compound, space group, case, theory, remark, result
intrinsic (111) fault in a sphalerite-structure Ga₀.₂₅Al₀.₇₅Sb random alloy, -, in the absence of segregation, r²SCAN, this method missed its lab check, fault energy 32.4 mJ/m²
free pair of neutral boron and manganese atoms, -, "zero of energy at infinitely separated atoms, lowest electronic state obtained", scalar-relativistic r2SCAN, not checked against measurements, interaction energy (0.1 Å apart) 9058.5 eV; interaction energy (0.125 Å apart) 6341.7 eV; interaction energy (0.15 Å apart) 4652.9 eV; interaction energy (0.2 Å apart) 2703.6 eV; interaction energy (0.25 Å apart) 1674.2 eV; interaction energy (0.3 Å apart) 1093.4 eV
"SiHMe3 adsorbed on bare CoSi2(111), ending in a Si-Co-Si trilayer", -, "coverage 0.91 per nm², reacted: split into SiC3H9 (on Co) and H (on Co and Si), 1 Si-H bond opened", r2SCAN+rVV10, not checked against measurements; other products may be lower, reactive adsorption energy from the gas (negative if exothermic) -1.61 eV
"Mo(NMe2)4 adsorbed on hydroxylated monoclinic HfO2(-111), with 2.3 terminal OH and 2.3 bridging OH per nm²", -, "adsorbed without dissociation, 0.76/nm²", ωB97M-V//r2SCAN+rVV10, not checked against measurements; its spin isn't that in which it was relaxed; not fully relaxed, adsorption energy (negative if bound) -2.08 eV
amorphous In-Ga-Zn oxide (In:Ga:Zn = 3:2:1), -, "O atom (bonded to 3 Ga; 2.18 Å from the defect) at an O vacancy (charge +2; the missing O was bonded to 2 In and 2 Ga; nearest metals In at 2.2 Å, Ga at 2.2 Å, Ga at 2.3 Å, In at 2.4 Å and In at 3.0 Å)", HSE06 on r2SCAN geometries, such values missed their lab check; a learned potential made the glass; includes a lasting rearrangement of the glass, quadrupole coupling C_Q of ¹⁷O 6.30 MHz
cubic molybdenum, "Im3̄m, no. 229", Li solute, RPBE on r2SCAN geometries, the same calculation in r2SCAN missed its lab check on differences between solutes, "equilibrium activation energy of diffusion by vacancies, from its most stable site 3.97 eV"
MnP-type NiSi(010) / 4 atomic planes of hcp Ru(0001) / MnP-type NiSi(010) junction, -, "bottom-up layer order, 3:13:3 surface meshes in the common cell, largest strain 2.8%, in-plane misorientation of close-packed rows 3° between layers 1 and 2 and 3° between layers 2 and 3", r2SCAN + Landauer transport, this method missed its lab check on sharp joins of pure metals; an idealized interface; a lower structure may exist, specific resistance 3.00 fΩ m²; mean electron reflection probability 62.2 %; Landauer conductance per area 0.2075 ×10¹⁵ S/m²
hexagonal Zr₅Pb₃Te, "P6₃/mcm, no. 193", relaxed using the r2SCAN functional, r2SCAN with spin–orbit coupling, -, ballistic conductance per area (across the (0001) plane) 0.197 ×10¹⁵ S/m²; ballistic conductance per area (across the (10-10) plane) 0.131 ×10¹⁵ S/m²; ballistic conductance per area (across the (11-20) plane) 0.132 ×10¹⁵ S/m²; ballistic conductance per area (across the (10-11) plane) 0.176 ×10¹⁵ S/m²